Computed values

Task: estimate the r²SCAN result for trirutile ZnSb$_2$O$_6$.
Answer: average Bader volume of Zn 8.5 Å3, average Bader volume of Sb 9.0 Å3 and average Bader volume of O 12.6 Å3

Task: estimate the HSE result for Y$_6$SnSe$_4$ (Cmcm).
Answer: maximum absolute site-projected moment within Y spheres 0.10 Bohr magnetons

Q: What does r²SCAN give for TiSnGeO$_6$ (P$\bar{3}$1c)?
A: The band-gap shift per unit pressure is 20.3 meV/GPa, the calculated hydrostatic deformation potential of the gap (dE_g/dlnV) is -4.50 eV, the calculated direct band gap deformation potential ∂E$_g$,dir/∂ln V is -5.04 eV and the bulk modulus B is 222 GPa.

Q: What does r²SCAN give for Sr$_2$Zn$_3$SnGe$_4$ (P$\bar{4}$m2)?
A: The avg. Bader charge (Sr) is 1.41 e, the avg. Bader charge (Zn) is 0.06 e, the avg. Bader charge (Sn) is 0.04 e and the avg. Bader charge (Ge) is -0.77 e.

Task: estimate the r²SCAN result for K3Sc2PuS6 (C2/m).
Answer: E$_{hull}$ 12 meV/atom, cohesive energy per atom 4.64 eV/atom and mass per unit volume 3.64 g/cm³

Task: estimate the r²SCAN result for ScRuSn$_2$ (I4/mmm).
Answer: small-sphere absorption in water over the 400–700 nm range 12 μm²/μm³ and small-sphere absorption in water over the 700–1350 nm range 4.3 μm²/μm³

Q: What does r²SCAN+U give for Li$_3$Tl$_2$NiO$_6$ (C2/m)?
A: The hole effective mass along [010] is 1.3 m_0 and the m$_h$ at 15° to the (001) plane normal is 2.3 m_0.

Task: estimate the r²SCAN result for Y$_2$RhIr (P4/mmm).
Answer: ω$_p$ 3.61 eV, root mean square (RMS) electron velocity on the Fermi surface 5.87 ×10⁵ m/s, product of resistivity and mean free path 25.5 ×10⁻¹⁶ Ω m², ħω_p,min 3.52 eV, ω$_p$,max 3.78 eV and product of bulk resistivity and mean free path (ρ$_{0λ}$) along the optimal axis 22.6 ×10⁻¹⁶ Ω m²

Task: estimate the r²SCAN result for CoTe (P63/mmc).
Answer: avg. Bader charge (Co) 0.28 e and avg. Bader charge (Te) -0.28 e

Q: What does r²SCAN give for Rh3Sb2As2 (P21/c)?
A: The density of states at the Fermi energy is 0.54 per eV per atom.

Task: estimate the r²SCAN+rVV10 result for α-As$_2$Te$_3$ (C2/m).
Answer: electron effective mass for density of states calculations 0.47 m_0, conduction-band effective DOS at 300 K 8.2e+18 cm^-3, energy offset of the second conduction band from the first 0.08 eV, hole effective mass 0.32 m_0, m*$_{DOS}$,h 0.96 m_0 and VB effective density of states at 300 K 2.4e+19 cm^-3
In experiments on As2Te3 (C2/m), the hole mass is 0.5 m_e.

Q: What does r²SCAN+rVV10 give for Ag₃ThBr₂Cl₆ (C2/m, #12)?
A: The small-sphere absorption in water over the 400–700 nm range is 2.4 μm²/μm³ and the small-sphere absorption in water over the 700–1350 nm range is 5.2 μm²/μm³.